Simulation summary

[PBEsol on HSE06 geometries] wurtzite AlN (P63mc), Co on Al's site, charge -2, spin 1, about C1 symmetry, nucleus: Al with 4 N at 1.81 to 1.92 Å, 3.15 Å from the atom with the most spin: quadrupole coupling eQVzz/h of ²⁷Al = -6.81 MHz, net spin on the atom (in its Voronoi cell) = -0.004 electrons